When a (001)-oriented TiO2/HfO2 superlattice in the rutile structure (3/3 cation-plane sequence, zero-stress Pm cell) is calculated with r2SCAN+rVV10 (remark: not checked against measurements; functionals give different space groups), the average distance from Ti to its bonded neighbors is 1.964 Å, the length of the shortest bond to any titanium atom is 1.904 Å, the effective coordination number (ECoN) of Ti is 5.8, the Δr_max(Ti) from the ideal site is 0.14 Å, the average distance from Hf to its bonded neighbors is 2.070 Å and the length of the shortest bond to any hafnium atom is 2.036 Å.